Relaxed structures from a DFT study of interstitial Na at the Cd core of the Frank partial of interstitial type in CdTe (F-43m)

They can include metastable forms and reference structures, such as a clean host or a free molecule. Learned potentials proposed many of the starting structures, and made any amorphous part.

The defect in the dipole's cell (Cd312NaTe312, charge +1), relaxed in r2SCAN:
625
Lattice="24.1519 -24.6526 0.0031 23.9229 24.6526 -0.1369 0 0 18.5481" pbc="T T T"
Te 33.345 -8.587 -0.061
Cd 28.078 -7.097 -0.056
Cd 38.848 -4.957 -0.096
Te 28.184 -4.239 -0.067
Te 22.659 -0.446 -0.054
Cd 25.381 0.464 -0.061
Te 25.324 3.317 -0.07
Cd 28.035 4.253 -0.078
Te 19.874 7.125 -0.074
Te 28.05 7.109 -0.093
Cd 22.594 8.008 -0.087
Te 35.93 8.107 -0.102
Cd 30.703 8.176 -0.108
Cd 38.501 9.364 -0.108
Te 30.763 11.039 -0.117
Te 14.648 11.581 -0.067
Te 27.907 -15.635 -0.028
Cd 30.601 -14.806 -0.028
Te 14.694 -12.461 0.024
Te 30.607 -11.99 -0.037
Te 22.649 -11.824 -0.026
Cd 33.38 -11.438 -0.045
Cd 17.274 -11.224 -0.003
Cd 25.318 -10.843 -0.035
Te 9.513 -9.451 0
Te 17.38 -8.383 -0.006
Cd 36.155 -8.228 -0.011
Cd 12.065 -8.141 0.023
Te 25.373 -8.001 -0.042
Cd 19.965 -7.154 -0.028
Te 36.092 -5.393 0.043
Te 12.233 -5.316 0.048
Cd 6.758 -5.094 0.013
Te 20.001 -4.296 -0.03
Cd 22.678 -3.303 -0.046
Te 6.691 -2.277 -0.001
Cd 17.072 0.301 -0.037
Te 17.03 3.307 0.012
Te 33.523 3.591 -0.008
Cd 19.755 4.242 -0.048
Cd 35.869 5.294 -0.044
Te 11.858 8.518 0.021
Cd 14.7 8.718 -0.043
Cd 36.926 -0.187 0.32
Cd 11.822 5.762 0.296
Cd 37.922 2.124 1.524
Te 8.041 1.551 2.008
Te 43.079 -2.375 2.15
Cd 40.449 -1.449 2.131
Cd 13.67 -1.017 2.094
Cd 45.476 2.399 2.14
Cd 32.134 -7.424 2.247
Te 40.256 -5.839 2.199
Cd 43.011 -5.191 2.183
Te 16.024 -4.664 2.241
Cd 26.789 -3.308 2.247
Cd 8.039 -1.244 2.232
Te 34.862 -0.963 2.186
Te 26.818 -0.45 2.248
Cd 29.545 0.457 2.233
Te 40.517 1.358 2.216
Cd 5.338 2.382 2.184
Te 29.438 3.323 2.25
Te 12.863 4.075 2.234
Cd 40.024 5.835 2.187
Te 23.968 7.078 2.233
Te 32.07 7.308 2.243
Cd 26.665 8.032 2.224
Cd 18.597 8.198 2.245
Cd 34.521 8.799 2.236
Te 26.734 10.881 2.21
Te 18.65 11.057 2.228
Te 34.674 11.627 2.216
Cd 21.376 11.853 2.219
Cd 29.389 11.93 2.205
Te 21.412 14.691 2.199
Te 29.457 14.78 2.191
Cd 24.1 15.598 2.194
Cd 16.108 15.989 2.216
Cd 32.046 15.985 2.189
Te 24.096 18.432 2.175
Cd 26.745 19.422 2.179
Cd 24.1 23.221 2.164
Te 24.179 -23.262 2.276
Te 29.18 -19.458 2.278
Te 21.375 -19.444 2.311
Cd 24.005 -18.426 2.301
Te 16.035 -16.017 2.326
Te 31.913 -15.777 2.281
Te 23.958 -15.602 2.298
Cd 18.641 -14.871 2.312
Cd 26.617 -14.638 2.287
Te 34.691 -12.404 2.302
Te 18.676 -12.045 2.309
Te 26.635 -11.81 2.286
Cd 21.293 -10.912 2.293
Cd 29.339 -10.949 2.279
Te 37.476 -9.187 2.311
Te 21.342 -8.068 2.288
Te 29.374 -8.111 2.269
Cd 15.963 -7.518 2.284
Cd 24.014 -7.072 2.277
Te 8.223 -5.838 2.307
Te 32.154 -4.535 2.256
Te 24.079 -4.221 2.264
Cd 34.945 -4.011 2.254
Cd 18.589 -3.399 2.29
Te 2.815 -2.397 2.322
Te 18.532 -0.517 2.284
Cd 21.235 0.465 2.261
Te 21.179 3.326 2.267
Cd 23.911 4.226 2.251
Cd 32.066 4.436 2.291
Cd 15.652 4.556 2.255
Te 37.399 4.715 2.275
Cd 7.68 6.069 2.278
Te 15.849 7.469 2.265
Cd 13.36 12.616 2.275
Cd 13.296 -11.703 2.352
Te 13.437 -8.87 2.369
Cd 10.802 -4.584 2.359
Te 10.863 -1.746 2.435
Cd 10.532 9.425 2.372
Cd 36.896 -0.024 4.097
Te 38.936 -2.055 4.416
Cd 11.777 5.431 4.446
Cd 38.917 -4.87 4.498
Cd 44.364 -1.436 4.472
Te 3.968 1.44 4.49
Te 44.322 1.375 4.491
Cd 8.933 2.35 4.54
Te 41.393 5.085 4.521
Te 28.036 7.106 4.549
Te 35.953 7.991 4.523
Cd 38.506 9.31 4.509
Te 22.688 10.858 4.535
Te 30.751 11.047 4.537
Cd 25.375 11.805 4.528
Cd 17.393 12.127 4.549
Cd 33.28 12.391 4.544
Te 25.43 14.649 4.512
Te 17.388 14.962 4.536
Cd 20.128 15.677 4.525
Cd 28.085 15.665 4.507
Te 20.133 18.5 4.508
Te 28.098 18.502 4.49
Cd 22.813 19.402 4.502
Te 22.838 22.233 4.481
Cd 25.468 -22.249 4.561
Te 25.28 -19.423 4.614
Cd 20.088 -18.514 4.644
Cd 27.92 -18.452 4.599
Te 20.015 -15.705 4.634
Te 27.915 -15.632 4.6
Cd 30.604 -14.785 4.581
Cd 22.647 -14.649 4.621
Te 14.709 -12.508 4.648
Te 30.63 -11.966 4.594
Te 22.647 -11.819 4.617
Cd 33.396 -11.356 4.613
Cd 17.268 -11.218 4.618
Cd 25.318 -10.846 4.608
Te 33.363 -8.509 4.588
Te 17.362 -8.374 4.599
Te 25.365 -8.005 4.6
Cd 36.148 -8.027 4.575
Cd 19.958 -7.174 4.606
Cd 28.07 -7.109 4.592
Cd 6.791 -5.063 4.605
Te 36.1 -5.141 4.599
Te 20.007 -4.314 4.588
Te 28.135 -4.253 4.581
Cd 14.702 -3.911 4.63
Cd 30.877 -3.448 4.579
Cd 22.681 -3.309 4.579
Te 6.808 -2.234 4.576
Cd 4.12 -1.377 4.618
Te 22.666 -0.453 4.569
Te 30.928 -0.538 4.562
Cd 17.117 0.388 4.609
Cd 25.386 0.458 4.563
Cd 41.705 2.303 4.603
Te 16.982 3.339 4.569
Te 25.319 3.311 4.57
Te 33.544 3.419 4.561
Cd 19.733 4.238 4.576
Cd 28.026 4.248 4.569
Te 8.964 5.154 4.602
Cd 35.857 5.156 4.637
Te 19.873 7.121 4.564
Cd 22.594 8.005 4.553
Cd 30.681 8.185 4.567
Te 11.841 8.277 4.625
Cd 14.652 8.678 4.574
Te 14.622 11.537 4.597
Te 9.502 -9.429 4.665
Cd 12.035 -8.081 4.688
Te 14.579 -1.057 4.683
Cd 33.582 0.514 4.664
Te 12.141 -5.249 4.753
Te 11.678 1.752 4.933
Cd 11.521 -1.106 5.068
Cd 37.719 2.031 5.62
Cd 40.451 -1.403 6.707
Te 40.235 -5.833 6.815
Cd 42.983 -5.171 6.821
Te 43.067 -2.357 6.785
Te 7.636 1.397 6.807
Te 40.278 1.391 6.819
Cd 45.541 2.375 6.822
Cd 39.945 5.792 6.825
Cd 34.539 8.729 6.849
Te 34.688 11.565 6.843
Cd 29.37 11.945 6.849
Te 21.424 14.685 6.841
Te 29.441 14.79 6.836
Cd 24.109 15.602 6.832
Cd 16.09 15.996 6.842
Cd 32.023 16.005 6.844
Te 24.116 18.436 6.819
Cd 26.768 19.429 6.809
Cd 24.104 23.236 6.795
Te 24.256 -23.244 6.918
Te 29.19 -19.403 6.93
Cd 24.004 -18.432 6.934
Te 31.906 -15.723 6.913
Te 23.966 -15.607 6.935
Cd 18.61 -14.88 6.944
Cd 26.629 -14.649 6.925
Te 34.698 -12.427 6.914
Te 18.655 -12.05 6.94
Te 26.641 -11.819 6.923
Cd 29.344 -10.958 6.917
Cd 21.275 -10.921 6.935
Te 37.438 -9.092 6.894
Te 21.328 -8.076 6.928
Te 29.376 -8.117 6.91
Cd 15.99 -7.59 6.945
Cd 32.125 -7.389 6.909
Cd 24 -7.078 6.917
Te 16.108 -4.741 6.925
Te 32.147 -4.515 6.901
Te 24.049 -4.228 6.909
Cd 34.93 -3.894 6.904
Cd 18.633 -3.389 6.908
Cd 26.756 -3.317 6.903
Te 2.828 -2.386 6.919
Te 34.875 -0.921 6.882
Te 18.57 -0.514 6.905
Te 26.784 -0.46 6.891
Cd 29.508 0.443 6.884
Cd 21.262 0.465 6.889
Cd 5.029 2.441 6.89
Te 21.164 3.326 6.895
Te 29.443 3.309 6.878
Cd 23.894 4.223 6.884
Cd 32.12 4.326 6.904
Te 37.392 4.512 6.91
Cd 7.704 6.138 6.909
Te 23.963 7.075 6.873
Te 32.091 7.225 6.856
Te 15.832 7.438 6.896
Cd 26.657 8.029 6.867
Cd 18.596 8.189 6.884
Cd 10.544 9.379 6.914
Te 26.724 10.879 6.851
Te 18.653 11.045 6.867
Cd 21.38 11.845 6.855
Cd 13.342 12.696 6.894
Te 21.381 -19.464 6.962
Te 16.01 -16.051 6.965
Cd 13.302 -11.746 6.963
Te 13.451 -8.914 6.975
Te 8.158 -5.822 6.962
Cd 8.058 -1.41 6.963
Cd 15.913 4.495 6.963
Cd 10.695 -4.509 7.092
Te 12.981 4.681 7.099
Te 10.738 -1.735 7.597
Te 11.989 2.106 7.642
Cd 37.052 -0.072 8.531
Te 14.55 -0.912 8.819
Cd 9.198 2.511 8.802
Te 39.009 -2.082 9.042
Cd 38.893 -4.892 9.126
Cd 44.325 -1.433 9.132
Te 44.218 1.38 9.111
Te 35.97 7.929 9.142
Cd 38.498 9.31 9.146
Te 20.133 18.525 9.137
Te 28.063 18.49 9.146
Cd 22.813 19.424 9.13
Te 22.816 22.255 9.11
Te 27.923 -15.619 9.249
Cd 30.616 -14.774 9.249
Cd 22.632 -14.664 9.25
Te 30.639 -11.957 9.239
Te 22.641 -11.832 9.249
Cd 33.413 -11.377 9.24
Cd 25.311 -10.855 9.24
Te 33.369 -8.518 9.222
Te 25.359 -8.015 9.234
Cd 36.139 -7.97 9.202
Cd 19.957 -7.165 9.248
Cd 28.064 -7.12 9.231
Te 36.073 -5.081 9.226
Te 19.993 -4.306 9.246
Te 28.124 -4.267 9.221
Cd 14.685 -3.752 9.16
Cd 30.857 -3.436 9.224
Cd 22.67 -3.312 9.235
Te 22.651 -0.454 9.221
Te 30.873 -0.545 9.217
Cd 17.076 0.294 9.236
Cd 25.373 0.454 9.216
Te 3.894 1.428 9.246
Cd 41.569 2.273 9.174
Te 25.31 3.307 9.201
Te 33.533 3.319 9.188
Cd 19.754 4.237 9.229
Cd 28.02 4.237 9.192
Cd 35.791 5.095 9.248
Te 41.36 5.069 9.153
Te 9.049 5.249 9.217
Te 19.873 7.119 9.204
Te 28.042 7.097 9.178
Cd 22.591 8.005 9.193
Cd 30.692 8.175 9.155
Cd 14.705 8.706 9.22
Te 22.68 10.857 9.18
Te 30.755 11.037 9.155
Te 14.666 11.567 9.173
Cd 25.366 11.8 9.17
Cd 17.43 12.167 9.186
Cd 33.297 12.358 9.164
Te 25.415 14.643 9.159
Te 17.4 14.998 9.161
Cd 20.14 15.702 9.153
Cd 28.067 15.655 9.157
Cd 25.415 -22.23 9.283
Te 25.273 -19.407 9.26
Cd 20.06 -18.527 9.274
Cd 27.913 -18.436 9.251
Te 19.997 -15.716 9.262
Te 14.691 -12.509 9.291
Cd 17.263 -11.246 9.269
Te 9.512 -9.458 9.285
Te 17.375 -8.402 9.266
Cd 12.063 -8.145 9.302
Te 12.234 -5.32 9.324
Cd 6.752 -5.086 9.294
Te 6.684 -2.27 9.279
Cd 4.02 -1.389 9.271
Cd 33.603 0.288 9.304
Te 17.031 3.299 9.287
Te 11.863 8.521 9.293
Cd 11.824 5.764 9.565
Cd 37.7 2.13 9.863
Te 8.054 1.553 11.281
Te 37.481 -9.195 11.424
Te 43.007 -2.348 11.448
Cd 40.386 -1.375 11.392
Cd 13.674 -1.031 11.364
Cd 32.077 4.395 11.424
Cd 24.072 23.225 11.443
Te 29.402 -8.092 11.546
Cd 32.164 -7.366 11.549
Te 40.224 -5.813 11.457
Cd 42.97 -5.169 11.451
Te 16.024 -4.675 11.514
Te 32.202 -4.482 11.521
Te 24.065 -4.233 11.548
Cd 8.043 -1.242 11.506
Te 26.784 -0.463 11.537
Cd 29.509 0.434 11.549
Cd 21.233 0.461 11.538
Te 40.172 1.41 11.477
Cd 5.354 2.387 11.457
Cd 45.416 2.377 11.457
Te 21.178 3.322 11.545
Te 29.43 3.306 11.504
Te 12.864 4.074 11.503
Cd 23.911 4.221 11.53
Te 37.374 4.42 11.512
Cd 15.653 4.553 11.528
Cd 39.895 5.767 11.454
Cd 7.687 6.074 11.55
Te 23.967 7.073 11.51
Te 32.087 7.272 11.466
Te 15.851 7.466 11.535
Cd 26.664 8.025 11.496
Cd 18.597 8.2 11.522
Cd 34.579 8.704 11.473
Te 26.73 10.875 11.485
Te 18.651 11.059 11.509
Te 34.7 11.547 11.474
Cd 21.375 11.858 11.498
Cd 29.382 11.928 11.476
Cd 13.363 12.611 11.486
Te 21.408 14.697 11.481
Te 29.454 14.778 11.466
Cd 24.094 15.607 11.475
Cd 16.104 16.017 11.481
Cd 32.039 15.991 11.464
Te 24.085 18.442 11.461
Cd 26.736 19.428 11.461
Te 24.132 -23.258 11.566
Te 21.366 -19.456 11.592
Te 29.188 -19.454 11.552
Cd 23.994 -18.425 11.578
Te 16 -16.071 11.597
Te 31.916 -15.773 11.554
Te 23.955 -15.601 11.571
Cd 18.603 -14.902 11.583
Cd 26.615 -14.633 11.56
Te 34.694 -12.399 11.578
Te 18.661 -12.07 11.582
Te 26.644 -11.804 11.558
Cd 13.3 -11.732 11.616
Cd 21.276 -10.927 11.567
Cd 29.348 -10.93 11.553
Te 13.44 -8.896 11.637
Te 21.332 -8.081 11.563
Cd 15.963 -7.531 11.556
Cd 24.003 -7.083 11.555
Te 8.222 -5.835 11.581
Cd 10.803 -4.584 11.633
Cd 34.966 -3.718 11.556
Cd 18.587 -3.405 11.566
Cd 26.774 -3.32 11.551
Te 2.79 -2.39 11.599
Te 35.09 -0.743 11.55
Te 18.53 -0.522 11.561
Cd 10.534 9.43 11.644
Te 10.866 -1.747 11.71
Na 37.511 0.789 13.198
Te 36.092 -5.386 13.626
Cd 33.576 0.533 13.628
Cd 36.166 -8.211 13.731
Cd 11.781 5.43 13.716
Cd 25.477 -22.248 13.818
Cd 38.84 -4.848 13.754
Te 6.806 -2.234 13.846
Te 38.856 -2.014 13.765
Cd 44.312 -1.42 13.761
Te 3.973 1.44 13.754
Te 44.153 1.391 13.775
Cd 41.511 2.34 13.778
Cd 8.948 2.35 13.811
Te 16.982 3.343 13.847
Te 25.33 3.314 13.846
Te 33.442 3.475 13.764
Cd 28.045 4.248 13.829
Cd 35.819 5.025 13.842
Te 41.34 5.121 13.791
Te 19.873 7.123 13.842
Te 28.048 7.104 13.814
Te 35.993 7.884 13.778
Cd 22.595 8.005 13.829
Cd 30.701 8.165 13.795
Cd 14.654 8.683 13.838
Cd 38.505 9.293 13.785
Te 22.687 10.858 13.812
Te 30.76 11.032 13.792
Te 14.614 11.541 13.834
Cd 25.374 11.804 13.803
Cd 17.381 12.144 13.819
Cd 33.292 12.371 13.776
Te 25.428 14.648 13.787
Te 17.367 14.982 13.808
Cd 20.108 15.693 13.796
Cd 28.083 15.662 13.783
Te 20.1 18.518 13.779
Te 28.098 18.5 13.763
Cd 22.781 19.416 13.778
Te 22.79 22.25 13.758
Te 25.282 -19.424 13.882
Cd 20.056 -18.516 13.904
Cd 27.921 -18.456 13.871
Te 19.999 -15.706 13.905
Te 27.904 -15.638 13.872
Cd 30.593 -14.802 13.854
Cd 22.633 -14.65 13.889
Te 14.708 -12.523 13.919
Te 30.608 -11.985 13.869
Te 22.644 -11.819 13.887
Cd 33.37 -11.39 13.895
Cd 17.265 -11.225 13.891
Cd 25.316 -10.845 13.877
Te 9.508 -9.447 13.921
Te 33.352 -8.55 13.862
Te 17.361 -8.38 13.873
Te 25.372 -8.004 13.872
Cd 19.956 -7.177 13.881
Cd 28.078 -7.105 13.866
Cd 6.789 -5.062 13.878
Te 20.005 -4.317 13.866
Te 28.171 -4.25 13.864
Cd 14.704 -3.918 13.901
Cd 30.93 -3.453 13.86
Cd 22.678 -3.31 13.862
Cd 4.119 -1.377 13.883
Te 22.659 -0.454 13.85
Te 30.939 -0.538 13.862
Cd 17.118 0.392 13.884
Cd 25.376 0.461 13.852
Cd 19.734 4.24 13.853
Te 8.968 5.153 13.874
Te 11.844 8.275 13.893
Cd 12.038 -8.09 13.95
Te 12.144 -5.258 14.022
Te 14.583 -1.064 13.954
Te 11.692 1.753 14.207
Cd 11.532 -1.104 14.341
Cd 36.615 -2.063 15.794
Cd 40.438 -1.407 16.011
Cd 45.532 2.382 16.023
Cd 24.108 23.236 16.049
Te 37.429 -9.157 16.137
Te 40.18 -5.806 16.09
Cd 42.935 -5.179 16.097
Cd 35.14 -4.241 16.127
Te 43.044 -2.358 16.094
Te 35.273 0.536 16.106
Te 7.646 1.394 16.075
Te 40.146 1.382 16.083
Cd 39.962 5.837 16.141
Te 23.972 7.079 16.146
Te 32.094 7.271 16.118
Cd 26.67 8.029 16.134
Cd 34.563 8.735 16.059
Te 26.733 10.878 16.121
Te 18.641 11.054 16.138
Te 34.693 11.574 16.087
Cd 21.371 11.849 16.126
Cd 29.387 11.928 16.111
Te 21.412 14.689 16.107
Te 29.449 14.777 16.103
Cd 24.1 15.601 16.102
Cd 16.063 16.019 16.116
Cd 32.029 15.996 16.1
Te 24.108 18.437 16.079
Cd 26.763 19.426 16.079
Te 24.244 -23.245 16.159
Te 21.378 -19.457 16.209
Te 29.188 -19.411 16.201
Cd 24.001 -18.427 16.196
Te 31.898 -15.738 16.185
Te 23.96 -15.604 16.202
Cd 18.617 -14.863 16.222
Cd 26.623 -14.647 16.197
Te 34.694 -12.455 16.184
Te 18.66 -12.035 16.217
Te 26.635 -11.817 16.195
Cd 13.305 -11.739 16.23
Cd 29.338 -10.954 16.19
Cd 21.283 -10.913 16.208
Te 13.453 -8.907 16.244
Te 21.336 -8.068 16.202
Te 29.387 -8.116 16.182
Cd 15.992 -7.586 16.217
Cd 32.144 -7.39 16.179
Cd 24.009 -7.071 16.188
Te 8.162 -5.829 16.227
Te 16.108 -4.737 16.201
Te 32.275 -4.522 16.155
Te 24.069 -4.22 16.183
Cd 18.632 -3.385 16.183
Cd 26.78 -3.31 16.172
Te 2.829 -2.388 16.183
Cd 8.062 -1.413 16.231
Te 18.569 -0.509 16.182
Te 26.8 -0.451 16.17
Cd 21.259 0.471 16.168
Cd 29.521 0.462 16.16
Cd 5.039 2.435 16.154
Te 21.172 3.332 16.171
Te 29.454 3.325 16.157
Cd 23.906 4.227 16.158
Cd 32.115 4.386 16.155
Cd 15.911 4.508 16.237
Te 37.371 4.638 16.194
Cd 7.703 6.124 16.183
Te 15.824 7.453 16.173
Cd 18.59 8.197 16.157
Cd 10.537 9.357 16.184
Cd 13.351 12.65 16.159
Te 16.009 -16.013 16.259
Cd 10.698 -4.512 16.359
Te 12.979 4.687 16.375
Te 10.742 -1.739 16.866
Te 11.993 2.11 16.918
Cd 37.546 2.019 17.136
Te 14.547 -0.906 18.096
Cd 9.196 2.507 18.08
Te 38.937 -2.108 18.35
Te 44.287 1.383 18.346
Cd 41.63 2.234 18.328
Cd 14.683 -3.746 18.433
Cd 30.948 -3.458 18.444
Cd 44.38 -1.424 18.393
Cd 33.534 0.694 18.423
Te 41.393 5.039 18.416
Te 22.681 10.86 18.446
Cd 25.37 11.799 18.438
Cd 33.302 12.365 18.412
Te 25.418 14.641 18.423
Te 17.383 15 18.428
Cd 28.074 15.648 18.422
Cd 20.129 15.692 18.425
Te 20.128 18.515 18.393
Te 28.067 18.483 18.41
Cd 22.811 19.411 18.396
Te 22.854 22.242 18.376
Cd 25.42 -22.236 18.521
Te 25.263 -19.414 18.522
Cd 20.077 -18.523 18.531
Cd 27.904 -18.451 18.521
Te 20.008 -15.711 18.533
Cd 22.641 -14.657 18.523
Cd 4.028 -1.394 18.534
Te 30.967 -0.524 18.459
Te 3.899 1.423 18.505
Te 9.047 5.245 18.495
Cd 17.415 12.167 18.459
